DFT results

1. Rh5Si3 (Pbam): DFT (LDA) electronic density of states near the Fermi level (within about 0.4 eV) 0.476 states/eV per atom
2. wurtzite GaN (P63mc), Mo substituting for Ga, 1 in 18: DFT-HSE06 (remark: doubtful: the moment doesn't fit the electron count, so bands are partly filled on this k-mesh) calculated maximum bandgap in the neighbourhood of the Fermi energy 1.895 eV, calculated occupied-unoccupied gap 0.000 eV, total magnetization of the cell 1.25 μ_B, largest local spin magnetic moment μ_spin 1.039 μ_B [measured: undoped GaN (wurtzite, P63mc): band gap 3.4 eV (at Γ)]
3. yttrium fluoroselenide (YSeF) (P63/mmc), (11-20) slab, 3.9 Å slab: r2SCAN+SOC VBM depth below vacuum 6.72 eV
4. Bi3AsS3 (P21/m), Vac_{Bi}^× (next to 1 As and 6 S), 28-atom simulation cell: SCAN calculated maximum bandgap in the neighbourhood of the Fermi energy 0.656 eV, calculated occupied-unoccupied gap 0.000 eV